| Crystal | Symmetry | Case | Method | Remark | Result |
|---|---|---|---|---|---|
| Al2CO (11-20) surface | P-6m2 | 5.2 Å thick | PBEsol | - | average nearest-neighbor distance ⟨dNN⟩ 1.934 Å; film thickness (nucleus to nucleus) 3.676 Å; separation of the closest pair of atoms 1.914 Å |
| intermetallic CoFe (1 1 0) surface | Pm-3m | 11.6 Å thick | PBEsol | doubtful: the cells may differ in a second way, such as a distortion that only some of them made, so their differences needn't come from the stated change | average nearest-neighbor distance ⟨dNN⟩ 2.374 Å; film thickness (nucleus to nucleus) 10.37 Å; separation of the closest pair of atoms 2.315 Å |
| PtPdGeSi (1 0 0) surface | Pmn21 | 7.1 Å thick | PBEsol | - | average nearest-neighbor distance ⟨dNN⟩ 2.399 Å; film thickness (nucleus to nucleus) 5.504 Å; separation of the closest pair of atoms 2.328 Å |
| magnesium mercury zinc telluride Mg2Hg2ZnTe5 | Cm | (0 1 0) slab, 4.5 Å thick | PBEsol | - | average nearest-neighbor distance ⟨dNN⟩ 2.670 Å; film thickness (nucleus to nucleus) 3.164 Å; separation of the closest pair of atoms 2.553 Å |
| Mn3Sn | P63/mmc | (0001) surface, 6.4 Å film | PBEsol | - | average nearest-neighbor distance ⟨dNN⟩ 2.531 Å; film thickness (nucleus to nucleus) 4.735 Å; separation of the closest pair of atoms 2.475 Å |
| rutile-type PdF2 | P42/mnm | (001) surface, 5.2 Å film | PBEsol | - | average nearest-neighbor distance ⟨dNN⟩ 1.980 Å; film thickness (nucleus to nucleus) 3.227 Å; separation of the closest pair of atoms 1.957 Å |
| PdSe2 | Pa-3 | (100) surface, 6.2 Å film | PBE | - | average nearest-neighbor distance ⟨dNN⟩ 2.490 Å; film thickness (nucleus to nucleus) 4.835 Å; separation of the closest pair of atoms 2.460 Å |
| Sc2O3 | R-3 | (11-20) surface, 8.1 Å film | PBEsol | - | average nearest-neighbor distance ⟨dNN⟩ 2.013 Å; film thickness (nucleus to nucleus) 6.922 Å; separation of the closest pair of atoms 1.925 Å |
| cobalt boride CoB | Pnma | (0 1 0) slab, 4.6 Å thick | PBEsol | - | average nearest-neighbor distance ⟨dNN⟩ 1.935 Å; film thickness (nucleus to nucleus) 2.958 Å; separation of the closest pair of atoms 1.833 Å |
| intermetallic PdAl2 (1 1 1) surface | Fm-3m | 6.9 Å thick | PBE | - | average nearest-neighbor distance ⟨dNN⟩ 2.512 Å; film thickness (nucleus to nucleus) 4.563 Å; separation of the closest pair of atoms 2.496 Å |
| InBiGaAlSb4 (1 0 0) surface | I-4 | 12.8 Å thick | PBEsol | - | average nearest-neighbor distance ⟨dNN⟩ 2.697 Å; film thickness (nucleus to nucleus) 12.08 Å; separation of the closest pair of atoms 2.603 Å |
| Hf2Ta3C5 | I4/mmm | (110) surface, 4.5 Å film | PBE | - | average nearest-neighbor distance ⟨dNN⟩ 2.194 Å; film thickness (nucleus to nucleus) 2.321 Å; separation of the closest pair of atoms 2.150 Å |
| Pb2SSe (11-20) surface | R-3m | 6.5 Å thick | PBE | - | average nearest-neighbor distance ⟨dNN⟩ 2.926 Å; film thickness (nucleus to nucleus) 4.300 Å; separation of the closest pair of atoms 2.879 Å |
| intermetallic TiTaAl4 (0 1 0) surface | Amm2 | 5.9 Å thick | PBE | - | average nearest-neighbor distance ⟨dNN⟩ 2.727 Å; film thickness (nucleus to nucleus) 4.073 Å; separation of the closest pair of atoms 2.663 Å |
| magnesium zinc oxide MgZn3O4 | R3m | (11-20) slab, 8.1 Å thick | PBEsol | - | average nearest-neighbor distance ⟨dNN⟩ 1.918 Å; film thickness (nucleus to nucleus) 6.485 Å; separation of the closest pair of atoms 1.845 Å |
| vanadium platinum selenide VPt3Se8 | P-3m1 | free-standing 2D crystal, 2-layer slab | PBE+D3(BJ) | - | average nearest-neighbor distance ⟨dNN⟩ 2.503 Å; z_max − z_min of the atomic positions 7.815 Å; average layer spacing d_avg 5.063 Å |